First-principles data

We ran GAM on La2Co2NiPt (space group Pmma) (Pmma atomic arrangement with 100% mixed pairs) (remark: doubtful: it includes the strain energy of another functional's geometry) and found that its energy relative to the Pmma order with 0% unlike pairs is -26.72 meV/atom.